DFT results

Formula & Case & Functional & Remark & Log10 of the net rate per site in s⁻¹, ignoring competing reactions (150 °C) & Log10 of the net rate per site in s⁻¹, ignoring competing reactions (250 °C) & Log10 of the net rate per site in s⁻¹, ignoring competing reactions (350 °C) & Log10 of the net rate per site in s⁻¹, ignoring competing reactions (450 °C) \\
\hline
amorphous SiO2 with 4.1 OH per nm² & reaction O-H* + SiH2I2 → O-SiHI2* + H2, 1.45 nm² cell, gas at 10 Pa & transition-state theory on HSE06-D3(BJ)//r2SCAN+rVV10 & r2SCAN+rVV10 missed its lab check on sticking probabilities; one patch of a glass that a learned potential made; the slab has a lower form; with estimated vibrations & -7.2 & -6.0 & -5.2 & -4.6 \\